Calculated properties

a-InGaZnO4 (low density, 5.24 g/cc), O atom (bonded to 2 In and 1 Zn; 3.15 Å from the defect) at an O vacancy (charge 0; the missing O was bonded to 1 In and 2 Zn; nearest metals Zn at 1.6 Å, In at 1.8 Å, Zn at 2.1 Å, Zn at 3.8 Å and In at 4.0 Å); HSE06 on r²SCAN geometries (remark: such values missed their lab check; a learned potential made the glass); ¹⁷O NMR quadrupolar coupling parameter C_Q 6.64 MHz